| compound | case | functional | remark | quadrupole coupling C_Q of ⁷¹Ga [MHz] |
|---|---|---|---|---|
| InGaZnO4 in a low-density amorphous state at 5.24 g/cm³ | Ga atom (bonded to 4 O; 3.42 Å from the defect) at an O vacancy holding two H (charge +2; as one H on metal and a hydroxyl; the missing O was bonded to 2 Ga and 2 Zn; nearest metals Ga at 1.8 Å, Ga at 1.9 Å, Zn at 2.6 Å, Zn at 3.4 Å and Zn at 3.6 Å) | HSE06 on r2SCAN geometries | such values missed their lab check; a learned potential made the glass; includes a lasting rearrangement of the glass | -11.8 |
| amorphous gallium-zinc oxide (1:1 Ga:Zn) | Ga atom (bonded to 5 O at 1.90 to 2.03 Å), defect-free, melt-quenched sample 1 | r2SCAN with semicore states | such values missed their lab check; a learned potential made the glass | 8.1 |
| a-InGaZnO (In:Ga:Zn = 1:4:1) | Ga atom (bonded to 4 O; 2.92 Å from the defect) at an O vacancy (charge +2; the missing O was bonded to 1 In and 2 Ga; nearest metals Ga at 2.4 Å, In at 2.5 Å, Ga at 2.9 Å, Ga at 2.9 Å and Ga at 3.3 Å) | LAK on r2SCAN geometries | such values missed their lab check; a learned potential made the glass | 54.7 |
| amorphous In-Ga oxide (In:Ga = 3:1) | Ga atom (bonded to 4 O; 3.51 Å from the defect) at an O vacancy holding two H (charge +2; as one H on metal and a hydroxyl; the missing O was bonded to 1 In and 2 Ga; nearest metals In at 1.8 Å, Ga at 1.8 Å, Ga at 2.7 Å, Ga at 2.9 Å and Ga at 3.5 Å) | HSE06 on r2SCAN geometries | such values missed their lab check; a learned potential made the glass | -15.7 |